Calculated properties

pristine Ru(0001), surface Ru atom (bonded to 9 Ru, and to 2 C and Ru of the adsorbate; 0.2 Å above the adsorbate-free surface's top heavy atom; one of 3 alike) beside intact adsorbed tricarbonyl(2,3-dimethylbutadiene)ruthenium, adsorbed at an areal density of 0.99/nm² / PBEsol ΔSCF on r2SCAN+rVV10 geometries (remark: its lab check passed, but had no case like this; at best metastable, as a reacted form is lower) / Ru 3d5/2 binding energy (referenced to the Fermi level, calibrated to one measured line) 279.73 eV / E<sub>B</sub>(Ru 3d5/2) − E<sub>B</sub>(substrate Ru 3d5/2) -0.26 eV